DFT results

Ge-Si bond oxidation in an aqueous medium with H2O2 as the oxidizing agent (SiGe represented by a Ge(SiH3)2F-SiH3 cluster), stepwise oxidative pathway, 1 M etchant, 3 added explicit waters; ωB97M-V/C-PCM//B3LYP-D4 (remark: this method missed its lab check); Gibbs energy of the reactant complex relative to the separated reactants (25 °C): 22.8 kJ/mol; Gibbs energy of the first transition state relative to the separated reactants (Si-O forms and 2 H transfers, 25 °C): 97.3 kJ/mol; Gibbs energy of the intermediate relative to the separated reactants (with the bond whole, 25 °C): 90.7 kJ/mol; Gibbs energy of the second transition state relative to the separated reactants (Ge-O forms, Ge-Si breaks, O-O breaks and 2 H transfers, 25 °C): 108.9 kJ/mol; Gibbs energy of the product complex relative to the separated reactants (25 °C): -424.0 kJ/mol
the aqueous cleavage of the Ge-H bond of GeH(SiH3)(OH)-H (a cluster model of SiGe) by OH⁻, 3 further explicit waters, etchant at 1 mol/L, associative path; PBE0-D3(BJ)/SMD//B3LYP-D4 (remark: this method missed its lab check); Gibbs energy of the reactant complex relative to the separated reactants (25 °C): 9.8 kJ/mol; Gibbs energy of the first transition state relative to the separated reactants (Ge-O forms and H transfer, 25 °C): 41.4 kJ/mol; Gibbs energy of the first intermediate relative to the separated reactants (adduct, 25 °C): 35.9 kJ/mol; Gibbs energy of the second intermediate relative to the separated reactants (with the bond broken and a new group on the center, 25 °C): 82.3 kJ/mol; Gibbs energy of the third transition state relative to the separated reactants (H transfer, 25 °C): 86.7 kJ/mol; Gibbs energy of the product complex relative to the separated reactants (25 °C): 10.5 kJ/mol
the aqueous cleavage of the Si-N bond of Si(NHSiH3)2(OH)-NHSiH3 (a cluster model of silicon nitride) by H2PO4⁻, 3 further explicit waters, etchant at 1 mol/L, associative path; r2SCAN-D4/SMD//B3LYP-D4 (remark: this method missed its lab check); Gibbs energy of the reactant complex relative to the separated reactants (25 °C): 7.6 kJ/mol; Gibbs energy of the first transition state relative to the separated reactants (Si-O forms and H transfer, 25 °C): 45.9 kJ/mol; Gibbs energy of the first intermediate relative to the separated reactants (adduct, 25 °C): 29.5 kJ/mol; Gibbs energy of the second intermediate relative to the separated reactants (adduct, 25 °C): 15.9 kJ/mol; Gibbs energy of the second transition state relative to the separated reactants (Si-N breaks, 25 °C): 23.4 kJ/mol; Gibbs energy of the product complex relative to the separated reactants (25 °C): -38.2 kJ/mol
In-Sb bond oxidation in an aqueous medium with Br2 as the oxidizing agent (InSb represented by an InCl2(H2O)-SbH2 cluster), oxidation in a single elementary step, 1 molar etchant, 3 more waters included explicitly; r2SCAN-D4/SMD//B3LYP-D4 (remark: this method missed its lab check; includes the metal's uptake of water; the metal may hold too few waters); Gibbs energy of the reactant complex relative to the separated reactants (25 °C): -5.4 kJ/mol; Gibbs energy of the product complex relative to the separated reactants (25 °C): -217.5 kJ/mol